DFT (PBEsol) run on Ti (P63/mmc), close-packed steps, alternately of type A and type B, between (0001) terraces, no reconstruction, monolayer-high (remark: not checked against measurements; fitted to a few narrow terraces) finished: A in the step energy per length β(w) = β0 + A/w² (w = terrace width) = 408 meV Å
PBE0-D3(BJ)//ωB97X-D3(BJ) run on dissociative electron attachment to SnCl3(hexafluoroacetylacetonate) in the gas phase, giving SnCl3 + the hexafluoroacetylacetonate anion, hfac: hexafluoroacetylacetonato (remark: not checked against measurements) finished: minimum energy thermochemically required for the reaction at 0 K = -1.07 eV
HISS run on V_O near the a-ZrO2/a-Al2O3 interface, a-Al2O3 side, 0.1 Å from interface 1, local coordination 2 Al + 1 Zr, Fermi level at the valence band maximum of a-ZrO2, O2 molecule reference (remark: one site in one model; not checked against measurements) finished: defect formation energy in charge state +1 = 2.78 eV, defect formation energy in charge state 0 = 6.93 eV, defect formation energy in charge state -1 = 12.21 eV, defect formation energy in charge state -2 = 18.15 eV
r2SCAN on HSE06 geometries run on MgO (Fm-3m), N on O's site next to interstitial H, charge +1, spin 1/2, about Cs symmetry, nucleus: H with 1 N at 1.02 Å and 3 Mg at 1.89 to 1.94 Å, part of the defect, 1.02 Å from the atom with the most spin finished: ¹H isotropic hyperfine coupling constant = -40.9 MHz, ¹H anisotropic hyperfine constant b (A∥ = a + 2b) = 22.1 MHz, ∫(ρ↑ − ρ↓) dV over the atom's Voronoi cell = 0.037 electrons
r2SCAN molecular dynamics run on pristine TiN(100), one impact of a neutral 50 eV Ar atom, incident at 75° from the normal, on a line that passes 1.24 Å from N at the top and 1.97 Å from Ti 0.2 Å below the top, slab at 0 K, depths below the host's highest atom, negative above it (remark: one trajectory, not a mean) finished: instantaneous penetration depth of the projectile at 25.9 fs = -3.13 Å, instantaneous penetration depth of the projectile at 30.1 fs = -2.96 Å, instantaneous penetration depth of the projectile at 59.6 fs = -1.91 Å, instantaneous penetration depth of the projectile at 70 fs = -1.75 Å, instantaneous penetration depth of the projectile at 86 fs = -1.91 Å, instantaneous penetration depth of the projectile at 121.9 fs = -3.11 Å
HSE06 hybrid DFT run on tetragonal MgF2, W_i, chemical potentials referenced to the elemental phases (remark: a lower state may be missing; a hybrid suits this metal reservoir poorly; not checked against measurements) finished: formation energy for EF in the middle of the band gap = 6.95 eV, most stable charge state with the Fermi level at midgap = 3 e, defect formation energy at the valence band maximum (q = +4) = -9.70 eV, defect formation energy at the valence band maximum (q = +3) = -7.25 eV, defect formation energy at the valence band maximum (q = +2) = -1.21 eV, defect formation energy at the valence band maximum (q = +1) = 5.03 eV
r2SCAN+rVV10 run on Ag/hydroxylated α-Al2O3(0001) (single adatom, 15.3 bridging OH per nm²) (remark: this method missed its lab check on metal adatoms) finished: Ead, free-atom reference (negative for exothermic adsorption) = -0.640 eV, adsorption energy from the free atom, in one structure with a surface group's bond to H opened = 0.470 eV
PBEsol with spin–orbit coupling + Landauer transport run on (1 1 12) symmetric tilt boundary with tilt axis [1-10] in C11b WSi2 (remark: the same calculation in r2SCAN missed its lab check on pure metals' clean boundaries; sensitive to the cell, as the crystal has few channels) finished: areal resistance = 11.5 fΩ m², mean electron reflectance = 64.4 %, Landauer conductance per unit cross-sectional area = 0.05613 ×10¹⁵ S/m²
r2SCAN ΔSCF run on slab of orthorhombic Hf0.5Zr0.5O2 between the (001) faces of two tungsten electrodes, O atom (bonded to 1 Hf at 1.98 Å and 1 Zr at 1.99 Å with an angle of 153°; 2.8 Å from the defect's centre; 4.2 Å into the orthorhombic Hf0.5Zr0.5O2 from the electrode's outer plane that the polarization points away from) at N on O's site (1.8 Å into the orthorhombic Hf0.5Zr0.5O2 from the electrode's outer plane that the polarization points away from) in a stack (remark: atoms' shifts narrowly missed their lab check; one small model of the interface; the oxide's binding energies are probably too high) finished: O 1s BE (vs. EF, calibrated to one measured line) = 530.17 eV
HSE06 on r2SCAN+rVV10 geometries run on TiO2 (structure type α-PbO2) with S-for-O substitution at a level of 1 S per 16 f.u., unstressed P1 phase (remark: not checked against measurements; the α-PbO2-type cell's phonons weren't tested) finished: theoretical band-gap energy = 3.2 eV
r2SCAN meta-GGA run on fluorinated In2O3(111) (bixbyite) with 3.4 μ-F per nm², recoil ejection of F from the surface, PKA: outermost F with 2 F–In bonds to the surface, direction: outward normal, cell: 1.78 nm², temperature: 0 K (remark: not checked against measurements) finished: neutral F removal energy at frozen geometry = 5.19 eV
r2SCAN meta-GGA run on Ni2Al3 (P-3m1), Os diffusion via vacancies, substitutional on the Ni site, paired with V_Ni (remark: not checked against measurements; activation energies built on it missed their lab check) finished: migration energy in the (001) plane = 2.92 eV, upper limit on the migration energy for diffusion in all three dimensions = 3.14 eV, highest transition-state energy among the impurity hops, referenced to the ground-state impurity–vacancy complex = 2.92 eV
rev-vdW-DF2 run on the transition state for diffusion of F into the Si-terminated tetragonal MoSi2(112) surface, the most weakly bound atom of an adsorbed layer of 9.7 F atoms/nm² (8 per cell), with the others left on the surface, between its most stable site on the surface and that up to 2.15 Å deep (remark: a whole plane shifted sideways, so it may depend on the slab's size) finished: maximum host displacement Δr_max due to all F atoms in the cell = 1.40 Å, elastic energy stored in the cell's host lattice by all its fluorine atoms = 6.31 eV
ωB97M-V/C-PCM//B3LYP-D4 run on aqueous Ti–N bond cleavage by H2O2 (O–O bond intact) in the Ti(OH)3-NH2 cluster model of an oxidized titanium nitride surface, 1 M etchant, 3 more waters treated explicitly, bond from the metal to the incoming group forms first (remark: this method missed its lab check; the metal has fewer neighbors than in many solids, so may react far more easily than its film; the metal may hold too few waters; ωB97M-V's barriers on metals are below measured ones) finished: Gibbs free energy barrier at 25 °C (largest rise from the reactants or any preceding minimum) = 35.8 kJ mol⁻¹, log10 of the reaction rate per bond in 1/s from the Eyring equation at 25 °C with 1 M etchant = 6.5
r2SCAN + T-matrix run on 2H-AlN, C_Al, q = +1 (remark: not checked against measurements; the defect's scattering is probably a little low; a charged defect's resonance can depend on the cell's size) finished: f_res,min from the phonon scattering phase shifts, sharp or broad resonance = 9.6 THz
r2SCAN meta-GGA run on an extra Rh atom in amorphous TiSi2O6, charge +1, mean over cells' lowest sites (remark: this method missed its lab check; a learned potential made the glass) finished: nearest-neighbor distance of Rh = 2.12 Å